DFT results

BiIn2LaSe4 in P2/m was studied in r²SCAN+rVV10, where its stiffness coefficient c44 equals 26.3 GPa, its stiffness coefficient c55 equals 26.2 GPa, its stiffness coefficient c66 equals 23.0 GPa, its stiffness coefficient c15 equals -13.2 GPa, its stiffness coefficient c25 equals 13.4 GPa and its stiffness coefficient c35 equals 0.5 GPa.